When the Mössbauer signal from 119Sn nuclei in Sr$_{2}$CaAu$_{4}$Sn$_{3}$ in P$\bar{4}$m2, tetragonal is calculated with DFT (r2SCAN), the average Mössbauer isomer shift (IS) referenced to CaSnO$_{3}$ or SnO$_{2}$ is 1.86 mm/s.

When the Mössbauer signal from 119Sn nuclei in La$_{3}$Ni$_{4}$Sn$_{4}$ in Immm, orthorhombic is calculated with DFT (r2SCAN), the average Mössbauer isomer shift (IS) referenced to CaSnO$_{3}$ or SnO$_{2}$ is 1.75 mm/s.

We ran DFT (r2SCAN) on the Mössbauer signal from 119Sn nuclei in SrAgSn$_{3}$ in Cmcm, orthorhombic and found that its average Mössbauer isomer shift (IS) referenced to CaSnO$_{3}$ or SnO$_{2}$ is 2.29 mm/s.

We ran DFT (r2SCAN) on the Mössbauer signal from 119Sn nuclei in Na$_{8}$EuSn$_{6}$ in P2$_{1}$/m, monoclinic and found that its average Mössbauer isomer shift (IS) referenced to CaSnO$_{3}$ or SnO$_{2}$ is 2.11 mm/s.

When the Mössbauer signal from 119Sn nuclei in Ca$_{2}$Pd$_{9}$Sn$_{3}$ in Cmcm, orthorhombic is calculated with DFT (r2SCAN), the average Mössbauer isomer shift (IS) referenced to CaSnO$_{3}$ or SnO$_{2}$ is 1.56 mm/s.

When the 119Sn Mössbauer spectrum of BaAu6Sn8 in R-3 is calculated with DFT (r2SCAN), the average Mössbauer isomer shift (IS) referenced to CaSnO$_{3}$ or SnO$_{2}$ is 2.50 mm/s.

When the Mössbauer signal from 119Sn nuclei in SrLaSn$_{6}$ in P4/mmm, tetragonal is calculated with DFT (r2SCAN), the average Mössbauer isomer shift (IS) referenced to CaSnO$_{3}$ or SnO$_{2}$ is 2.54 mm/s.

We ran DFT (r2SCAN) on the 119Sn Mössbauer spectrum of Ni2Sn3 in P63/mmc and found that its average Mössbauer isomer shift (IS) referenced to CaSnO$_{3}$ or SnO$_{2}$ is 1.90 mm/s.